HSE06-D3(BJ)//r2SCAN+rVV10 run on amorphous Al₂O₃ surface with an OH density of 7.2 nm⁻², full inhibitor layer of CF3C2H4SH (bound by CF3C2H4SH + OH* → C3H4SF3* + H2O), 1.11 nm² cell, 2.7 molecules per nm² (remark: r2SCAN+rVV10 missed its lab check on layers' densities and losses; one patch of a glass that a learned potential made; the full layer is unfavourable at 200 °C and 100 Pa; the slab has a lower form) finished: average reaction energy per molecule = -0.14 eV, ΔE_rxn for re-adsorbing the most weakly bound molecule = 0.01 eV
HSE06-D3(BJ)//r2SCAN+rVV10 run on a-Si₃N₄ surface bearing 4.3 NH₂ groups and 4.3 NH groups per nm², full inhibitor layer of imidazole (bound by imidazole → C3H3N2* + H*, opening a bond of the surface), 1.16 nm² cell, 1.7 molecules per nm² (remark: r2SCAN+rVV10 missed its lab check on layers' densities and losses; one more molecule would fit; one patch of a glass that a learned potential made; sensitive to the site; the slab has a lower form; this layer may not form) finished: average reaction energy per molecule = -1.33 eV, ΔE_rxn for re-adsorbing the most weakly bound molecule = -1.25 eV
HSE06-D3(BJ)//r2SCAN+rVV10 run on amorphous HfO₂ surface with an OH density of 6.7 nm⁻², full inhibitor layer of aniline (bound by aniline + OH* → C6H6N* + H2O), 1.19 nm² cell, 4.2 molecules per nm² (remark: r2SCAN+rVV10 missed its lab check on layers' densities and losses; one patch of a glass that a learned potential made; the full layer is unfavourable at 200 °C and 100 Pa) finished: average reaction energy per molecule = 0.18 eV, ΔE_rxn for re-adsorbing the most weakly bound molecule = 0.54 eV
optB88-vdW//r2SCAN+rVV10 run on bare Mo(110) surface, full inhibitor layer of (diethylamino)trimethylsilane (bound by SiMe3(NEt2) → C4H10N* + SiC3H9*), 1.54 nm² cell, 1.3 molecules per nm² (remark: r2SCAN+rVV10 missed its lab check on layers' densities and losses) finished: average reaction energy per molecule = -2.38 eV, ΔE_rxn for re-adsorbing the most weakly bound molecule = -2.36 eV
optB88-vdW//r2SCAN+rVV10 run on amorphous MoO3 with 4.1 OH per nm² (a model of molybdenum's native oxide), full inhibitor layer of pyridine (bound by pyridine → C5H4N* + H*), 1.46 nm² cell, 2.0 molecules per nm² (remark: r2SCAN+rVV10 missed its lab check on layers' densities and losses; its electronic state is in doubt; not fully relaxed; one more molecule would fit; one patch of a glass that a learned potential made; sensitive to the site; some protons have moved; this layer may not form) finished: average reaction energy per molecule = -1.17 eV, ΔE_rxn for re-adsorbing the most weakly bound molecule = -0.66 eV
r2SCAN+rVV10 run on bare Cu(111) surface, full inhibitor layer of phenol (bound by phenol → C6H5O* + ½ H2), 1.48 nm² cell, 4.7 molecules per nm² (remark: this method missed its lab check on layers' densities and losses; the full layer is bonded otherwise than a lone molecule) finished: average reaction energy per molecule = -0.72 eV, ΔE_rxn for re-adsorbing the most weakly bound molecule = -0.83 eV
ωB97M-V//r2SCAN+rVV10 run on amorphous SiO2 with 4.1 OH per nm², full inhibitor layer of hexanethiol (bound by HexSH + OH* → C6H13S* + H2O), 1.45 nm² cell, 3.4 molecules per nm² (remark: r2SCAN+rVV10 missed its lab check on layers' densities and losses; one patch of a glass that a learned potential made; the full layer is unfavourable at 200 °C and 100 Pa; the slab has a lower form; this layer may not form) finished: average reaction energy per molecule = 0.15 eV, ΔE_rxn for re-adsorbing the most weakly bound molecule = 0.18 eV
optB88-vdW//r2SCAN+rVV10 run on bare W(110), full inhibitor layer of diethyl disulfide (bound by Et2S2 → 2 C2H5S*), 1.48 nm² cell, 2.7 molecules per nm² (remark: r2SCAN+rVV10 missed its lab check on layers' densities and losses) finished: average reaction energy per molecule = -4.64 eV, ΔE_rxn for re-adsorbing the most weakly bound molecule = -4.10 eV
RPBE//r2SCAN+rVV10 run on bare TiN(100), full inhibitor layer of butyl(dimethylamino)dimethylsilane (bound by SiMe2(nBu)(NMe2) → SiC8H20N* + ½ H2), 1.78 nm² cell, 1.7 molecules per nm² (remark: r2SCAN+rVV10 missed its lab check on layers' densities and losses; this layer may not form) finished: average reaction energy per molecule = 1.48 eV, ΔE_rxn for re-adsorbing the most weakly bound molecule = 2.01 eV
r2SCAN+rVV10 run on bare Ru(0001), full inhibitor layer of diethyl sulfide (bound by Et2S → C2H5S* + C2H5*), 1.57 nm² cell, 2.5 molecules per nm² (remark: this method missed its lab check on layers' densities and losses; this form may be reached only by further steps) finished: average reaction energy per molecule = -3.01 eV, ΔE_rxn for re-adsorbing the most weakly bound molecule = -2.87 eV
rev-vdW-DF2//r2SCAN+rVV10 run on OH-covered Cu₂O(100) (5.6 bridging OH per nm²), a model for native Cu oxide, full inhibitor layer of butylphosphonic acid (bound by BuPO3H2 + OH* → PC4H10O3* + H2O), 1.43 nm² cell, 5.6 molecules per nm² (remark: r2SCAN+rVV10 missed its lab check on layers' densities and losses) finished: average reaction energy per molecule = -0.94 eV, ΔE_rxn for re-adsorbing the most weakly bound molecule = -0.94 eV